Simulation summary

## Co-1212 (CoCu₂YSr₂O₇)
r²SCAN+U results
44 component of the elastic stiffness tensor in Voigt notation: 67.2 GPa
55 component of the elastic stiffness tensor in Voigt notation: 49.6 GPa
66 component of the elastic stiffness tensor in Voigt notation: 51.0 GPa

## monoclinic Zn₈Ag (C2/m, #12)
r2SCAN results
46 component of the elastic stiffness tensor in Voigt notation: -8.1 GPa